First-principles data

* Rb2GeCl4F2 in No. 12: r²SCAN+rVV10 effective mass of electrons 0.75 m_e
* Ag3YbCl6 in No. 2: r²SCAN+rVV10 effective mass of electrons 7.30 m_e
* PtSnO4 in I41md: r²SCAN effective mass of electrons 0.52 m_e
* CrCoSi in Pnma: r²SCAN effective mass of electrons 4.00 m_e